| Compound | Space group | System | Theory | Remark | Result |
|---|---|---|---|---|---|
| Ba2 S2 Se2 Ti1 | I4/mmm, no. 139 | holes | r2SCAN + SOC | The undoped crystal's own electrons and holes change the coefficient by 10 μV/K or more up to 10²⁰ per cm³ at 300 K, up to 10²⁰ at 600 K and up to 10²¹ at 900 K, and the second set's often at heavier doping and lower temperature too. Those values, of which some even have their sign reversed, hang on the gap, and on giving electrons and holes the same relaxation time. r2SCAN can close a real gap. HSE06 gives these bands a gap of 0.36 eV | maximum PF/τ at 300 K 15 ×10¹⁰ W/(m K² s); maximum PF/τ at 600 K 35 ×10¹⁰ W/(m K² s); maximum PF/τ at 900 K 42 ×10¹⁰ W/(m K² s) |
| GaTaO4 | C2/m | holes | HSE06 + SOC | - | maximum PF/τ at 300 K 19 ×10¹⁰ W/(m K² s); maximum PF/τ at 600 K 32 ×10¹⁰ W/(m K² s); maximum PF/τ at 900 K 39 ×10¹⁰ W/(m K² s) |
| Cd1 Mg3 Se4 | P-43m, no. 215 | holes | r2SCAN + SOC | - | maximum PF/τ at 300 K 11 ×10¹⁰ W/(m K² s); maximum PF/τ at 600 K 35 ×10¹⁰ W/(m K² s); maximum PF/τ at 900 K 56 ×10¹⁰ W/(m K² s) |
| In1 La1 Se2 | Amm2, no. 38 | holes | r2SCAN + SOC | The undoped crystal's own electrons and holes change the coefficient by 10 μV/K or more up to 10¹⁸ per cm³ at 300 K, up to 10¹⁹ at 600 K and up to 10²⁰ at 900 K, and the second set's often at heavier doping and lower temperature too. Those values hang on the gap, and on giving electrons and holes the same relaxation time. r2SCAN usually makes a gap too narrow. HSE06 gives these bands a gap of 0.32 eV | maximum PF/τ at 300 K with a Seebeck coefficient of at least 100 μV/K in magnitude 3.7 ×10¹⁰ W/(m K² s); maximum PF/τ at 600 K with a Seebeck coefficient of at least 100 μV/K in magnitude 14 ×10¹⁰ W/(m K² s); maximum PF/τ at 900 K with a Seebeck coefficient of at least 100 μV/K in magnitude 34 ×10¹⁰ W/(m K² s) |
| Ge2ON2 | Cmc21 | electrons | r2SCAN + SOC | - | maximum PF/τ at 300 K 2.3 ×10¹⁰ W/(m K² s); maximum PF/τ at 600 K 6.5 ×10¹⁰ W/(m K² s); maximum PF/τ at 900 K 12 ×10¹⁰ W/(m K² s) |
| In3 La1 Te6 Y2 | C2/m, no. 12 | electron carriers | HSE06 + SOC | - | maximum PF/τ at 300 K 18 ×10¹⁰ W/(m K² s); maximum PF/τ at 600 K 38 ×10¹⁰ W/(m K² s); maximum PF/τ at 900 K 56 ×10¹⁰ W/(m K² s) |
| Cu2 In2 S3 Se1 | C2, no. 5 | holes | r2SCAN + SOC | The undoped crystal's own electrons and holes change the coefficient by 10 μV/K or more up to 10¹⁹ per cm³ at 600 K and up to 10²⁰ at 900 K, and the second set's often at heavier doping and lower temperature too. Those values, of which some even have their sign reversed, hang on the gap, and on giving electrons and holes the same relaxation time. r2SCAN usually makes a gap too narrow. HSE06 gives these bands a gap of 1.09 eV | maximum PF/τ at 300 K 16 ×10¹⁰ W/(m K² s); maximum PF/τ at 600 K 43 ×10¹⁰ W/(m K² s); maximum PF/τ at 900 K 63 ×10¹⁰ W/(m K² s) |
| delafossite LuAgO$_{2}$ | R-3m, no. 166 | electron carriers | HSE06 + SOC | - | maximum PF/τ at 300 K 3.5 ×10¹⁰ W/(m K² s); maximum PF/τ at 600 K 9.5 ×10¹⁰ W/(m K² s); maximum PF/τ at 900 K 17 ×10¹⁰ W/(m K² s) |